CoRh$_4$Ir$_5$(101) slab (P4/mmm), 10.6 Å film | DFT (r2SCAN) | net spin moment: 0.22 Bohr magnetons per atom
Al$_4$AgNi$_3$(11-20) slab (R3m), 4.1 Å film | DFT (r2SCAN) (remark: doubtful: the cells may differ in a second way, such as a distortion that only some of them made, so their differences needn't come from the stated change) | net spin moment: 0.29 Bohr magnetons per atom
ZnPt$_5$Co$_4$(110) slab (P4/mmm), 5.7 Å film | WC | net spin moment: 0.98 Bohr magnetons per atom
Cu$_3$NiCo (Cm) | AM05 | net spin moment: 0.33 Bohr magnetons per atom
Co$_4$Fe$_8$SiGe$_3$ (P-43m) | DFT (r2SCAN) | net spin moment: 1.46 Bohr magnetons per atom
Mn$_2$Ge(10-10) slab (P6$_3$/mmc), 10.7 Å film | HISS | net spin moment: 2.52 Bohr magnetons per atom
Cr$_2$La$_3$N$_6$(101) slab (I4/mmm), 3.7 Å film | hybrid DFT (HSE06) (remark: doubtful) | net spin moment: 0.27 Bohr magnetons per atom
Ga$_2$Mn$_2$Si, (0001) slab, about 10 Å thick (on the ordered crystal's own axes), with Al for the outermost Ga | DFT (r2SCAN) | net spin moment: 0.93 Bohr magnetons per atom
Co$_4$Fe(0001) slab (R-3m), 4.0 Å film | BEEF-vdW | net spin moment: 1.99 Bohr magnetons per atom
FeCrNbTa (P4mm) | DFT-PBEsol | net spin moment: 0.06 Bohr magnetons per atom
ReKF$_6$ (R-3m) | MS-PBEl | net spin moment: 0.25 Bohr magnetons per atom
AuCoFe$_2$N (P4/mmm) | DFT-PBEsol | net spin moment: 1.20 Bohr magnetons per atom
MnSnS4 (P2/m), sheet, 3 layers | hybrid DFT (HSE06) | net spin moment: 0.50 Bohr magnetons per atom
AuTi, (100) slab, about 14 Å thick, with Ag for the outermost Au | SOGGA | net spin moment: 0.38 Bohr magnetons per atom
Gd2B3C2 (Cmmm) | DFT (r2SCAN) | net spin moment: 2.05 Bohr magnetons per atom
CuAgCo$_2$ (I4/mmm) | vdW-DF | net spin moment: 0.85 Bohr magnetons per atom
Mn2As (F-43m) | DFT (r2SCAN) | net spin moment: 1.36 Bohr magnetons per atom
NiCo$_2$Fe$_2$(100) slab (I4mm), 6.1 Å film | DFT (r2SCAN) | net spin moment: 2.08 Bohr magnetons per atom
FePt4Pd (P4/mmm) | HISS | net spin moment: 0.85 Bohr magnetons per atom
tetragonal NbGdO$_4$(101) slab, 4.7 Å film | DFT-PBEsol | net spin moment: 1.17 Bohr magnetons per atom
CuNi$_3$Co$_2$(0001) slab (P-3m1), 12.1 Å film | DFT (r2SCAN) | net spin moment: 0.95 Bohr magnetons per atom
SnFe$_5$(010) slab (C2/m), 8.2 Å film | DFT-PBEsol | net spin moment: 2.03 Bohr magnetons per atom
Ti$_2$WO$_6$, (10-10) slab, about 13 Å thick (on the ordered crystal's own axes), with Mo for the outermost Ti | LDA+U | net spin moment: 0.00 Bohr magnetons per atom
Gd2Bi2S3O3 (Cm) | PBEsol+SOC | net spin moment: 1.39 Bohr magnetons per atom
BiCuTlCl$_6$(100) slab (C2), 13.8 Å film | GAM | net spin moment: 0.11 Bohr magnetons per atom
Al$_5$Ni$_2$Co$_2$Ru(010) slab (Amm2), 4.0 Å film | vdW-DF2 | net spin moment: 0.19 Bohr magnetons per atom
tetragonal rutile VO$_2$ | PBEsol+SOC | net spin moment: 0.33 Bohr magnetons per atom
CeSbTe, (001) slab, about 9 Å thick, with Se for the outermost Te | WC | net spin moment: 0.22 Bohr magnetons per atom
Co4Pt3Ni (Immm), (010) surface, 9.3 Å film | DFT (r2SCAN) | net spin moment: 1.25 Bohr magnetons per atom
NiMnSe$_2$(10-10) slab (P-3m1), 6.3 Å film | BLYP (remark: doubtful) | net spin moment: 0.77 Bohr magnetons per atom
HgMnSe$_2$(11-20) slab (R-3m), 8.4 Å film | hybrid DFT (HSE06) | net spin moment: 0.75 Bohr magnetons per atom
MoBr2Cl2 (C2/m) | optB86b-vdW | net spin moment: 0.16 Bohr magnetons per atom